Calculated properties

compound, space group, case, method, remark, result, observed
tetragonal Co14Pd(001) slab, No. 136, -, r2SCAN meta-GGA, -, electron work function 4.50 eV, -
hexagonal Gd2In(11-20) slab, No. 194, -, RPBE, -, RPBE Ead(CH3) 0.10 eV, -
tetragonal Pt5TlP, No. 123, -, r2SCAN meta-GGA, -, density 17.83 g/cc; formation energy ΔEcp relative to the most competing phases -8 meV atom⁻¹; cohesion energy 5.11 eV atom⁻¹; D(EF) 0.20 per eV per atom, -
rhombohedral YIr3(01-12) slab, No. 166, -, r2SCAN meta-GGA, -, electron work function 4.37 eV, -
tetragonal AgCuZnGeTe4(110) slab, No. 82, -, r2SCAN meta-GGA, "on (110), next to Ge and Te", r2SCAN energy of H2 fragments coadsorbed on neighboring sites 0.55 eV, -
tetragonal Zr4PtGa, No. 97, -, r2SCAN meta-GGA, -, bulk modulus 128 GPa, -
tetragonal CaRu4B4, No. 86, -, r2SCAN meta-GGA, -, density 7.30 g/cc; formation energy ΔEcp relative to the most competing phases 16 meV atom⁻¹; cohesion energy 6.18 eV atom⁻¹; D(EF) 0.81 per eV per atom, -
Mg7Zn16SnS24, Pm, -, r2SCANh, -, atomic volume 20.9 Å³ per atom, -
tetragonal LaAsO4, No. 88, -, "HSE06 (on a learned potential's structures, which DFT didn't relax again where its forces were small, with any size correction from that potential's own relaxations, and in HSE06's lattice)", -, lowest barrier to long-range interstitial Cu migration with the HSE06 hybrid functional 1.156 eV, -
monoclinic RbCdGe, No. 14, -, r2SCAN meta-GGA, -, total magnetic moment per atom 0.00 μB per atom, -
B2 ScZn, Pm-3m, (111) surface, r2SCAN+rVV10, -, electron work function 3.47 eV, -
MgZr2, R-3m, -, r2SCAN+rVV10, -, density 4.91 g/cc; formation energy ΔEcp relative to the most competing phases 63 meV atom⁻¹; cohesion energy 4.54 eV atom⁻¹; D(EF) 0.45 per eV per atom, -
rhombohedral SnP2S6, No. 146, -, HSE06+D3, -, total magnetic moment per atom 0.00 μB per atom, -
triclinic Ca7CuZn24O32, No. 1, -, B3LYP, -, atomic volume 13.3 Å³ per atom, -
Nb3Mo3Al2, R32, (10-10) surface, r2SCAN meta-GGA, -, surface energy 2.54 J/m², -
Y3Si6N11, P4bm, -, "the study of doping limits (r2SCAN, against HSE06's band edges)", -, depth of the n-type pinning level below the bottom of the conduction band 0.78 eV; E_pin(p-type) − E_VBM 1.14 eV, -
orthorhombic CaRhZn2, No. 62, -, r2SCAN meta-GGA, -, E_form -0.46 eV atom⁻¹, -
orthorhombic Th5Ge4Se, No. 71, -, r2SCAN+rVV10, -, density 9.16 g/cc; formation energy ΔEcp relative to the most competing phases 9 meV atom⁻¹; cohesion energy 6.19 eV atom⁻¹; D(EF) 0.42 per eV per atom, -
CdGeO3 ilmenite, -, "V(Cd)^{×} defect, Cd-rich limit", r2SCAN meta-GGA, -, defect formation energy 5.59 eV, -
calcite (CaCO3), -, -, r2SCAN meta-GGA, -, density 2.71 g/cc; formation energy ΔEcp relative to the most competing phases -223 meV atom⁻¹; cohesion energy 6.08 eV atom⁻¹, "density 2.71 g/cm³ (trigonal (marble)), cohesive energy 2849.3 kJ/mol, or 5.9062 eV per atom (298 K, standard enthalpy of atomisation)"
tetragonal AgGe7Te16, No. 82, -, r2SCAN+rVV10, -, shear modulus of elasticity 11 GPa; E 29 GPa, -
tetragonal TiNbAl6(112) slab, No. 123, -, r2SCAN meta-GGA, -, ΔE_ads of undissociated NH3 at the r²SCAN level -1.10 eV, -
cubic NiGaSn(110) slab, No. 216, NSP calculation, r2SCAN meta-GGA, -, electron work function 4.63 eV, -
Zr3Zn3N, Fd-3m, -, r2SCAN meta-GGA, -, elongation of the Wulff polyhedron 1; flatness of the crystal's equilibrium form 1; area-averaged γ of the equilibrium crystal shape (ECS) 1.89 J/m²; formation energy of a 5 nm nanoparticle -0.621 eV atom⁻¹; equilibrium morphology sphericity 0.98, -
SrCaYBiO6, P-1, -, HSEsol, -, atomic volume 13.9 Å³ per atom, -
PdAg8Ge7Si8P24, Cm, -, r2SCAN meta-GGA, the magnetic order is undecided, maximum local magnetic moment 0.19 μ_B; saturation magnetization 0.00 T; absolute spin polarisation at the Fermi level 0.00 %; energy of the lowest non-ferromagnetic order relative to the ferromagnetic state -1 meV per magnetic atom, -
NbNiB2, Pnma, "(102) surface, no spin", r2SCAN meta-GGA, -, surface energy 3.17 J/m², -
ZnSb2, P43212, Sn on Sb's site, "r2SCAN, against HSE06's band edges", -, acceptor ionisation energy (EA − EV) 0.47 eV; depth of the deepest CTL from the closest band edge 0.47 eV, -
rhombohedral ZnGeBiAs, No. 160, -, r2SCAN+rVV10, -, computed E_gap 0.00 eV, -
orthorhombic Cs2SnO3, No. 63, -, HSE06 hybrid DFT, -, computed lowest direct bandgap 4.19 eV; computed band gap with SOC 4.19 eV, -
AcTe, Fm-3m, -, DFT-LDA, -, E_form -1.53 eV atom⁻¹, -
rhombohedral RhPd, No. 166, -, r2SCAN meta-GGA, -, shear modulus of elasticity 86 GPa; E 229 GPa, -